Simulation summary

When diethylzinc adsorbed on a full inhibitor layer of (dimethylamino)trimethylsilane (bound by SiMe3(NMe2) + H* → SiC3H9* + C2H7N; 2.5 per nm²), less one molecule per cell, on a-HfO2 with an OH site density of 6.7 sites/nm² (1.19 nm² surface unit cell) is calculated with rev-vdW-DF2//r2SCAN+rVV10 (remark: not checked against measurements; one patch of a glass that a learned potential made), the energy of molecular adsorption, with negative values meaning bound is -0.72 eV.

When Si2Cl6 adsorbed on a full inhibitor layer of butanethiol (bound by BuSH → C4H9S* + ½ H2; 6.1 per nm²), less one molecule per cell, on bare W(110) (1.48 nm² cell) is calculated with r2SCAN+rVV10 (remark: not checked against measurements; the reference layer relaxed to a lower form), the energy of molecular adsorption, with negative values meaning bound is -0.56 eV.